Crystal & Space group & Functional & Theoretical band-gap energy [eV] \\
\hline
RhNi2Pt2 & C2/m & PBEsol & 0.00 \\